Computed values

Calculations on the $\mathrm{In_{Hf}}$-$\mathrm{V_{O}}$ complex in baddeleyite-type HfO$_2$ (on the O site with 3 Hf neighbours at a mean 2.08 Å, net spin 0 μB at charge -1 and 1 μB at charge -2) with HISS (remark: such values missed their lab check) yield a vertical defect-to-conduction-band transition energy, initial charge -2 of 1.31 eV.